{"compound": "KCdCl₃", "space_group": "Pm-3m", "method": "PET-OMAD-S (machine-learned potential)", "lowest ω_opt(Γ) (< 0 if imaginary) [cm⁻¹]": -29.26}
{"compound": "BAs", "space_group": "P-6m2", "method": "GFN1-xTB (tight binding)", "lowest ω_opt(Γ) (< 0 if imaginary) [cm⁻¹]": -224.4}
{"compound": "InAlPAs", "space_group": "R3m", "system": "-0.5% biaxial strain in the (0001) plane", "method": "DFT (PBEsol)", "lowest ω_opt(Γ) (< 0 if imaginary) [cm⁻¹]": 65.52}
{"compound": "BiInSe₃", "system": "2D sheet, biaxial strain ε∥ = -1.6%", "method": "DFT (PBE)", "lowest ω_opt(Γ) (< 0 if imaginary) [cm⁻¹]": 27.75}
{"compound": "HfWSiGeO8", "space_group": "Imm2", "method": "SevenNet-0 (machine-learned potential)", "lowest ω_opt(Γ) (< 0 if imaginary) [cm⁻¹]": 70.36}
{"compound": "TiSnS₃Se", "space_group": "P3m1", "system": "+2.4% (0001) biaxial strain", "method": "MACE-MPA-0+D3(BJ) (machine-learned potential)", "lowest ω_opt(Γ) (< 0 if imaginary) [cm⁻¹]": 28.25}
{"compound": "NbAl₅", "space_group": "P6₃22", "system": "+1.6% [0001] uniaxial strain", "method": "DFT (r2SCAN)", "lowest ω_opt(Γ) (< 0 if imaginary) [cm⁻¹]": 119.6}
{"compound": "ZrNbGe₂S₈", "space_group": "Immm", "method": "MACE-MPA-0 (machine-learned potential)", "lowest ω_opt(Γ) (< 0 if imaginary) [cm⁻¹]": -89.47}